First-principles data

rev-vdW-DF2 predicts that rhombohedral Sn2ZrAg2Sr [R3m, #160] has a V/N of 25.6 Å^3/atom. DFT-PBEsol gives fcc Ga (remark: doubtful: it includes the strain energy of another functional's geometry) an energy relative to the Cmce phase of 13.86 meV/atom.